First-principles data

PbBi₂SnO₆ [No. 146] by r²SCAN -> calculated smallest direct gap 2.750 eV
α-cristobalite GeO2 [P41212] by HSE06 -> calculated smallest direct gap 5.466 eV; vs observed: GeO2 (rutile, P42/mnm): band gap 4.68 eV
YTiPO [P4/nmm] by PBEsol -> lowest optical phonon at the zone centre (negative if imaginary) 75.69 cm⁻¹, resistivity from phonons at 300 K (in the basal plane) 29.31 μΩ cm, resistivity from phonons at 300 K (along c) 1960 μΩ cm, electron-phonon coupling constant λ 0.533, electrons' mean free path at 300 K 5.080 nm
Y₄Te₃SeS₃ [No. 5] by HSE06 (remark: doubtful: it includes the strain energy of another functional's geometry) -> energy of mixing from Y4Te3S4 and Y4Te3Se4 in the C2/m structure 3.472 meV/atom
RbIn₂TlSe₄ [No. 187], (101̄0) in-plane biaxial strain of +2%, no out-of-plane cell relaxation by PBEsol -> calculated band gap 0.59 eV
RaCd₂Sb₂ [No. 164], P = 6 GPa by PBEsol -> lowest optical phonon at the zone centre (negative if imaginary) 43.24 cm⁻¹
KBrCl₂ [No. 166], +1.5% [11̄00]/[0001] shear strain by PBEsol -> lowest optical phonon at the zone centre (negative if imaginary) 77.44 cm⁻¹, mean electronic relative permittivity 2.625, long-wavelength refractive index (mean over directions) 1.620
InAl₂N₃ [No. 156], +3% uniaxial strain parallel to [0001] by PBEsol -> energy relative to the unstrained cell 11.18 meV/atom, uniaxial stress, positive in tension 10.12 GPa